Simulation summary

* amorphous indium-gallium oxide (1:2 In:Ga), In atom (neighbours O at 2.07, 2.12, 2.14, 2.19 and 2.26 Å; nearest metal Ga at 2.95 Å; 2.86 Å from the defect) at interstitial H (charge +1; as a hydroxyl; nearest metals Ga at 2.5 Å, In at 2.9 Å, In at 2.9 Å, Ga at 3.0 Å and Ga at 3.2 Å): LAK on r²SCAN geometries (remark: such values missed their lab check, which had only other elements; a learned potential made the glass; the structure isn't a minimum in HSE06) C_Q(¹¹⁵In) 199 MHz, electric-field-gradient (EFG) asymmetry η 0.84